Calculated properties

Ba₂NbO₆Sn (space group P4/mmm), +1.5% isotropic strain within the (001) plane; DFT (PBE); atomic volume: 15.3 Å^3/atom
PtZnZr₄ (space group C2/m); PW91; atomic volume: 20.2 Å^3/atom
C₂SiTa (space group P3m1); DFT (PBEsol); atomic volume: 12.1 Å^3/atom
AlAsInSb (space group Pmm2), -0.5% isotropic strain within the (001) plane; PET-MAD-S 1.6 (machine-learned potential) (remark: without LO-TO splitting); top zone-centre optical mode: 329 cm⁻¹